Simulation summary

Task: estimate the GGA-PBE result for AlSc4InYN7 in Imm2 (remark: doubtful: the cell and its end members may not have kept one structure).
Answer: mixing enthalpy with respect to Imm2 Y2Sc4AlN7 and Imm2 In2Sc4AlN7 8.328 meV/atom